Computed values

crystal	system	method	remark	result
SrZrO<sub>3</sub> with the perovskite structure	(110) film at -2% biaxial strain, space group Pnma, pseudocubic axes a ≤ b, single domain at 0 K and fixed strain	r2SCAN+rVV10 with PBEsol's Born charges and ε∞	not checked against measurements	lowest principal value of the static dielectric constant κ 26.1; median eigenvalue of the static permittivity tensor ε<sub>s</sub> 27.9; largest principal static dielectric constant 34.2
CH<sub>3</sub>CC adsorbed on RhAl(110) exposing both Al and Rh atoms	-	rev-vdW-DF2	this method missed its lab check	E<sub>f</sub> (vs. CH<sub>4</sub>(g), H<sub>2</sub>(g)) 3.46 eV